Calculated properties

HSE06 run on SnCaGe₃O₉ (C2) finished: energy relative to the composition-weighted average of CaGe₄O₉ and CaSn₄O₉ in their C2 forms = -42.95 meV per atom